Calculations on SrBe2N2 (I4/mcm) with HSE06, on the structure from r2SCAN, of the electrons alone, at long wavelengths yield a HSE06 refractive index of 2.118 and a birefringence Δn calculated with HSE06 of 0.015. With HSE06, on the structure from r2SCANh, of the electrons alone, at long wavelengths, we obtain for ScBN2 (I-42d, #122) a HSE06 refractive index of 2.621 and a birefringence Δn calculated with HSE06 of 0.173. With HSE06, on the structure from r2SCAN+rVV10, of the electrons alone, at long wavelengths, we obtain for LuWN3 (R3c, #161) a HSE06 refractive index of 3.109 and a birefringence Δn calculated with HSE06 of 0.434. With HSE06, on the structure from r2SCAN+rVV10, of the electrons alone, at long wavelengths, we obtain for Zn2BeMoN4 (I-4, #82) a HSE06 refractive index of 2.565 and a birefringence Δn calculated with HSE06 of 0.013. With HSE06, on the structure from HSEsol, of the electrons alone, at long wavelengths, we obtain for Cu2WSe4 (I-42m) a HSE06 refractive index of 2.499 and a birefringence Δn calculated with HSE06 of 0.340.